Simulation summary

alpha-quartz GeO2 (P3121), F on O's site next to a vacancy of Ge, charge -3, atom: O with 2 Ge at 1.75 to 1.90 Å, part of the defect by r2SCAN ΔSCF (remark: such values missed their lab check; an unsure alignment) -> O 1s BE shift vs. pristine crystal -2.90 eV, initial-state contribution to the O 1s core-level shift relative to the perfect crystal -2.67 eV